Calculations on Y3As2Te (I4/mmm) with r2SCAN yield a theoretical density of 5.75 g cm⁻³, a formation energy with respect to competing phases of 59 meV/atom, an E_coh of 5.13 eV per atom and a DOS(E_F) of 0.27 per eV per atom.
Calculations on Ga2Mg3Y (#71) with r2SCAN yield a theoretical density of 3.84 g cm⁻³, a formation energy with respect to competing phases of 41 meV/atom, an E_coh of 2.83 eV per atom and a DOS(E_F) of 0.38 per eV per atom.
With r2SCAN, we obtain for ScTe (#194) a theoretical density of 5.63 g cm⁻³, a formation energy with respect to competing phases of 17 meV/atom and a DOS(E_F) of 0.59 per eV per atom. Experimentally, ScTe (hexagonal, P63/mmc) has a density of 5.65 g/cm³ (298 K).
With r2SCAN, we obtain for Bi2NiZr6 (#189) a theoretical density of 8.53 g cm⁻³, a formation energy with respect to competing phases of -55 meV/atom, an E_coh of 5.26 eV per atom and a DOS(E_F) of 0.72 per eV per atom.
Calculations on AlMn2 (#139) with r2SCAN yield a theoretical density of 5.61 g cm⁻³, a formation energy with respect to competing phases of 38 meV/atom, an E_coh of 3.54 eV per atom and a DOS(E_F) of 0.77 per eV per atom.
Calculations on PtAs (P63/mmc) with r2SCAN yield a theoretical density of 12.61 g cm⁻³, a formation energy with respect to competing phases of 192 meV/atom, an E_coh of 4.53 eV per atom and a DOS(E_F) of 0.48 per eV per atom.
With r2SCAN, we obtain for Rh4YGe2 (#62) a theoretical density of 9.86 g cm⁻³, a formation energy with respect to competing phases of -10 meV/atom, an E_coh of 5.60 eV per atom and a DOS(E_F) of 0.37 per eV per atom.
Calculations on TiCr2Po4 (C2/m) with r2SCAN yield a theoretical density of 8.40 g cm⁻³, an E_coh of 3.22 eV per atom and a DOS(E_F) of 0.28 per eV per atom.
Calculations on Sn2SeS (Pmn21) with r2SCAN+rVV10 yield a theoretical density of 5.59 g cm⁻³, a formation energy with respect to competing phases of 5 meV/atom and an E_coh of 3.67 eV per atom.
With r2SCAN, we obtain for Co2Fe8Ge (#12) a theoretical density of 8.26 g cm⁻³, a formation energy with respect to competing phases of 21 meV/atom, an E_coh of 4.70 eV per atom and a DOS(E_F) of 0.54 per eV per atom.
Calculations on ZnCu2SiS4 (#7) with r2SCAN yield a theoretical density of 4.04 g cm⁻³, a formation energy with respect to competing phases of -17 meV/atom and an E_coh of 3.90 eV per atom. When ZnCu2SiS4 (α, orthorhombic) is measured, the density is 3.964 g/cm³ (X-ray density).
Calculations on Zr6CI12 (R-3) with r2SCAN yield a theoretical density of 5.28 g cm⁻³, a formation energy with respect to competing phases of -1 meV/atom and an E_coh of 4.10 eV per atom.
Calculations on CuGePS (#160) with r2SCAN yield a theoretical density of 4.42 g cm⁻³, a formation energy with respect to competing phases of -13 meV/atom and an E_coh of 3.82 eV per atom.
With r2SCAN+rVV10, we obtain for SrGa2As2 (P21/c) a theoretical density of 5.24 g cm⁻³, a formation energy with respect to competing phases of 33 meV/atom and an E_coh of 3.58 eV per atom. Experiment gives SrGa2As2 (monoclinic, P2/m) a density of 5.175 g/cm³ (200 K, X-ray density).
With r2SCAN+rVV10, we obtain for Hg3TeSe2 (#9) a theoretical density of 7.97 g cm⁻³, a formation energy with respect to competing phases of 21 meV/atom, an E_coh of 1.89 eV per atom and a DOS(E_F) of 0.01 per eV per atom.
With r2SCAN+rVV10, we obtain for Pd8Se (#139) a theoretical density of 11.49 g cm⁻³, a formation energy with respect to competing phases of 69 meV/atom, an E_coh of 4.28 eV per atom and a DOS(E_F) of 1.29 per eV per atom.
Calculations on CaAg2GeSe4 (I222) with r2SCAN+rVV10 yield a theoretical density of 5.49 g cm⁻³, a formation energy with respect to competing phases of 45 meV/atom and an E_coh of 3.64 eV per atom.
With r2SCAN+rVV10, we obtain for LaCN2Cl (#11) a theoretical density of 4.50 g cm⁻³, a formation energy with respect to competing phases of -65 meV/atom and an E_coh of 6.10 eV per atom.
Calculations on Zr2Y2N3 (#166) with r2SCAN yield a theoretical density of 6.22 g cm⁻³, a formation energy with respect to competing phases of 52 meV/atom, an E_coh of 6.52 eV per atom and a DOS(E_F) of 0.44 per eV per atom.
With r2SCAN+U, we obtain for Fe8O9 (#2) a theoretical density of 5.47 g cm⁻³ and a formation energy with respect to competing phases of 46 meV/atom.
Calculations on InZn4Ag5 (#123) with r2SCAN yield a theoretical density of 9.26 g cm⁻³, a formation energy with respect to competing phases of 31 meV/atom, an E_coh of 2.29 eV per atom and a DOS(E_F) of 0.23 per eV per atom.
With HSE06, we obtain for Pr3O4Br (#63) a theoretical density of 5.81 g cm⁻³ and a formation energy with respect to competing phases of -15 meV/atom.
With rev-vdW-DF2, we obtain for ordered Bi2Te1.5S1.5 (#8) a theoretical density of 7.15 g cm⁻³ and a formation energy with respect to competing phases of 10 meV/atom.
Calculations on MgAg2SiTeSe3 (#8) with r2SCAN yield a theoretical density of 4.95 g cm⁻³, a formation energy with respect to competing phases of 85 meV/atom and an E_coh of 3.27 eV per atom.
Calculations on Ag4MgLi (#12) with r2SCAN yield a theoretical density of 7.51 g cm⁻³, a formation energy with respect to competing phases of 20 meV/atom, an E_coh of 2.59 eV per atom and a DOS(E_F) of 0.27 per eV per atom.
With optB86b-vdW, we obtain for In2Li3 (#166) a theoretical density of 4.43 g cm⁻³, a formation energy with respect to competing phases of -10 meV/atom and a DOS(E_F) of 0.22 per eV per atom.
With r2SCAN+rVV10, we obtain for Cs2In4O7 (P-31m) a theoretical density of 6.63 g cm⁻³, a formation energy with respect to competing phases of 18 meV/atom and an E_coh of 4.28 eV per atom.
With r2SCAN, we obtain for ordered Ga0.75Al0.25N (#156) a theoretical density of 5.45 g cm⁻³, a formation energy with respect to competing phases of 5 meV/atom and an E_coh of 4.80 eV per atom.
Calculations on Al5Te4Se4 (F-43m) with r2SCAN yield a theoretical density of 4.64 g cm⁻³, a formation energy with respect to competing phases of 142 meV/atom, an E_coh of 3.50 eV per atom and a DOS(E_F) of 0.73 per eV per atom.
With r2SCAN, we obtain for Au6Ca2Ge3 (#189) a theoretical density of 10.79 g cm⁻³, a formation energy with respect to competing phases of 26 meV/atom, an E_coh of 3.73 eV per atom and a DOS(E_F) of 0.40 per eV per atom.
With r2SCAN, we obtain for ZnPdLi5 (#160) a theoretical density of 3.21 g cm⁻³, a formation energy with respect to competing phases of 33 meV/atom, an E_coh of 2.13 eV per atom and a DOS(E_F) of 0.36 per eV per atom.
Calculations on SbO(PO4) (P212121) with r2SCAN yield a theoretical density of 4.15 g cm⁻³, a formation energy with respect to competing phases of 13 meV/atom and an E_coh of 4.80 eV per atom.